Calculated properties

Calculations on Cu1 F3 Na1(001) surface (P2_1/c, monoclinic) (Na-terminated, with F beneath, from the bulk band edges) with hybrid DFT (HSE06) yield a valence band maximum below the vacuum level of 6.9 eV.
With r2SCAN+rVV10, we obtain for O4 S1 Sn1(101) surface (Pnma, orthorhombic) (terminated by half a layer of Sn, with 2 O beneath, from the bulk band edges) a valence band maximum below the vacuum level of 6.7 eV.